Simulation summary

We ran LAK on potassium tetrabromoplatinate (P4/mmm) (biaxially strained by +2% in the (001) plane) and found that its ΔE vs. the undeformed cell is 2.560 meV atom⁻¹ and its average of the two in-plane principal stresses (tension taken as positive) is 0.644 GPa.